| formula | symmetry | functional | remark | density of states within about 0.4 eV of the Fermi level [states/eV per atom] | highest zone-centre vibration of the computed cell [cm⁻¹] |
|---|---|---|---|---|---|
| TiV2C2 | No. 12 | DFT-PBEsol | doubtful: it relaxed to a cell whose proportions differ from the given one's by over 8% | 0.434 | 723.5 |